{"formula": "(11-20) CoMn surface", "sg": "P-6m2, #187", "case": "7.3 Å film", "xc": "WC", "remark": "doubtful: it includes the strain energy of another functional's geometry", "surface energy [J/m²]": 4.1}
{"formula": "(001) orthorhombic AgCsCl2 surface", "case": "5.8 Å film", "xc": "PET-OMat-S (machine-learned potential)", "surface energy [J/m²]": 0.1}
{"formula": "Pd2Ni3", "sg": "Immm", "case": "(001) surface, 13.5 Å film", "xc": "MACE-MPA-0 (machine-learned potential)", "surface energy [J/m²]": 1.6}
{"formula": "GeSi3C3Sn", "sg": "P3m1", "case": "(11-20) surface, 6.7 Å film", "xc": "r2SCAN", "surface energy [J/m²]": 1.0}
{"formula": "(10-10) Hf3CN2 surface", "sg": "P-3m1, #164", "case": "11.2 Å film", "xc": "PET-OMat-S (machine-learned potential)", "surface energy [J/m²]": 2.5}
{"formula": "(11-20) BiAgAsI surface", "sg": "R3m, #160", "case": "12.5 Å film", "xc": "PBE+D3(BJ)", "remark": "doubtful: it includes the strain energy of another functional's geometry", "surface energy [J/m²]": 0.4}
{"formula": "InScSe3", "sg": "P63/mmc", "case": "(11-20) surface, 6.5 Å film", "xc": "PBEsol", "surface energy [J/m²]": 0.5}
{"formula": "(100) lanthanum tantalate surface", "sg": "I-4m2, #119", "case": "8.0 Å film", "xc": "r2SCAN", "surface energy [J/m²]": 0.5}
{"formula": "(10-10) AuScGe surface", "sg": "P63mc, #186", "case": "3.7 Å film", "xc": "r2SCAN", "remark": "doubtful: it includes the strain energy of another functional's geometry", "surface energy [J/m²]": 1.5}
{"formula": "rock-salt LuS", "sg": "Fm-3m", "case": "(110) surface, 11.3 Å film", "xc": "PBE+D3(BJ)", "surface energy [J/m²]": 1.4}
{"formula": "(001) sodium thioarsenate surface", "sg": "I-43m, #217", "case": "14.0 Å film", "xc": "LDA", "remark": "doubtful: it includes the strain energy of another functional's geometry", "surface energy [J/m²]": 0.5}
{"formula": "(11-20) Mg2PCl surface", "sg": "P-6m2, #187", "case": "6.7 Å film", "xc": "PBEsol", "surface energy [J/m²]": 0.4}
{"formula": "(100) barium metatantalate surface", "sg": "Pbam, #55", "case": "6.1 Å film", "xc": "PBE", "remark": "doubtful: it includes the strain energy of another functional's geometry", "surface energy [J/m²]": 0.8}
{"formula": "(11-20) AlInMgO4 surface", "sg": "R3m, #160", "case": "8.2 Å film", "xc": "PBEsol", "surface energy [J/m²]": 1.3}
{"formula": "(101) L10 titanium aluminide surface", "case": "4.6 Å film", "xc": "MEAM (force field)", "surface energy [J/m²]": 1.4}
{"formula": "(100) SnTiSr2O6 surface", "sg": "I4/m, #87", "case": "11.2 Å film", "xc": "PBEsol+U", "remark": "doubtful: it includes the strain energy of another functional's geometry", "surface energy [J/m²]": 1.3}
{"formula": "Ni2GeSi", "sg": "P21/m", "case": "(001) surface, 11.3 Å film", "xc": "PET-OMat-S (machine-learned potential)", "surface energy [J/m²]": 1.3}
{"formula": "cubic GeTe", "sg": "Fm-3m", "case": "(100) surface, 6.0 Å film", "xc": "SevenNet-l3i5 (machine-learned potential)", "remark": "doubtful: the cells may differ in a second way, such as a distortion that only some of them made, so their differences needn't come from the stated change", "surface energy [J/m²]": 0.1}
{"formula": "MoSi2-type Hf2Cu", "sg": "I4/mmm", "case": "(001) surface, 11.2 Å film", "xc": "WC", "remark": "doubtful: it includes the strain energy of another functional's geometry", "surface energy [J/m²]": 2.7}
{"formula": "(110) ordered Sc0.6Al0.4N surface", "sg": "I4/mmm, #139", "case": "8.7 Å film", "xc": "SevenNet-0 (machine-learned potential)", "surface energy [J/m²]": 0.9}
{"formula": "(001) ZrSi2-type hafnium digermanide surface", "case": "5.6 Å film", "xc": "PBE", "surface energy [J/m²]": 1.3}
{"formula": "In2AlSb3", "sg": "I-4m2", "case": "(100) surface, 6.8 Å film", "xc": "SevenNet-0 (machine-learned potential)", "surface energy [J/m²]": 0.3}
{"formula": "(110) La3PTe2 surface", "sg": "I4/mmm, #139", "case": "12.7 Å film", "xc": "PBE+D3", "remark": "doubtful: it includes the strain energy of another functional's geometry", "surface energy [J/m²]": 0.6}
{"formula": "(100) Ga2S2Se surface", "sg": "Imm2, #44", "case": "3.7 Å film", "xc": "LDA", "remark": "doubtful: it includes the strain energy of another functional's geometry", "surface energy [J/m²]": 0.4}